Simulation summary

According to r2SCAN meta-GGA, Fe4Cd3Ge (space group P4/mmm) (on the lattice of Fe4Al3Ge) (remark: doubtful: it relaxed to a cell whose proportions differ from the given one's by over 8%) has a density of states within about 0.2 eV of the Fermi energy of 0.788 states/eV per atom, a degree of spin polarisation around EF of -53.29 %, a C11 of 229.3 GPa, a C12 of 145.6 GPa, a C13 of 247.7 GPa and a C33 of 225.4 GPa. According to MACE-MPA-0 (machine-learned potential), O6PbPdPt2 (space group Cmmm, orthorhombic) has a volume of 12.9 Å^3/atom. At the MACE-MPA-0 (machine-learned potential) level, AgAuY (space group I4mm, tetragonal) shows a volume of 21.5 Å^3/atom. At the r2SCAN meta-GGA level, AlCo6GaSi4 (space group P6/mmm, hexagonal) (remark: doubtful) shows a total magnetic moment per atom of 0.15 μ_B/atom. According to r2SCAN meta-GGA, Br5ClCs2Hf (space group I4mm, tetragonal) (constrained to the Cs2TiClBr5 lattice) (remark: doubtful) has a reciprocal of the direction-averaged inverse hole effective mass of 1.226 m_e. According to HSE12, Hg3BiI3 (space group Pm) has a calculated smallest direct gap of 0.279 eV. According to r2SCAN meta-GGA, HfMo4O16Zr (space group C2, monoclinic) ((001) biaxial strain, ε∥ = +1%, ε⊥ = 0) has a CBM effective mass of 1.64 m_e. According to PBE0, HgK2SiTe4 (space group I-42m, tetragonal) (uniaxial [001] strain of +0.75%) has a volume of 34.0 Å^3/atom. At the DFT (PBEsol) level, FePdSc4 (space group P4/mmm, tetragonal) shows an optical reflectance for 589 nm light of 48.30 %, a n at 589 nm of 2.520, a 589 nm extinction coefficient of 2.666, a n at 193 nm of 0.932 and a 193 nm extinction coefficient of 2.160. According to r²SCAN+rVV10, C5FeS5 (space group C2/c, monoclinic) (at 6 GPa) has a volume of 16.8 Å^3/atom. At the HSE06 hybrid DFT level, Hg2Zn3SSe4 (space group R3m) shows a volume of 24.9 Å^3/atom. According to r²SCAN+SOC, GdIn2 (space group P6/mmm, hexagonal) has a total magnetic moment per atom of 2.41 μ_B/atom. At the HSEsol level, FeRh7 (space group I4/mmm, tetragonal) shows a density of states within about 0.2 eV of the Fermi energy of 0.715 states/eV per atom, a degree of spin polarisation around EF of 7.67 % and a largest local spin magnetic moment μ_spin of 3.700 μB. According to HSE06 hybrid DFT, CoGeIrSc (space group F-43m, cubic) has a total magnetic moment per atom of 0.27 μ_B/atom. According to HSE06 hybrid DFT, CaPd8Sn4Sr (space group I422, tetragonal) has a density of states within about 0.4 eV of the Fermi energy of 0.314 states/eV per atom. At the SG4 level, Cd3Ru2Y (space group P6/mmm, hexagonal) (at 10 GPa) shows a volume of 18.2 Å^3/atom.